According to r2SCAN meta-GGA, neutral antisite Sc on the Co sublattice in ScRh<sub>2</sub>CoB (#123) (30-atom cell, from the pure elements) (remark: doubtful) has a ΔE<sub>f</sub> of 0.77 eV.

At the TM level, a neutral Si monovacancy (next to 2 Ge, 2 Mo, 2 Si and 2 Ta) in TaMo<sub>3</sub>Ge<sub>4</sub>Si<sub>4</sub> (#6) (24-atom cell, from the pure elements) (remark: doubtful: it includes the strain energy of another functional's geometry) shows a ΔE<sub>f</sub> of 3.44 eV.